[HSE06] monoclinic HfO2 in P21/c, #14, barium substitutional on hafnium adjacent to a carbon substitutional on oxygen (Ba_Hf–C_O): transition level above valence band (+2/+1) = 3.30 eV, transition level below conduction band (+2/+1) = 2.42 eV
[HSE06] rock-salt PbTe in Fm-3m, F on Te's site: transition level above valence band (+1/-1) = 0.99 eV, transition level below conduction band (+1/-1) = 0.16 eV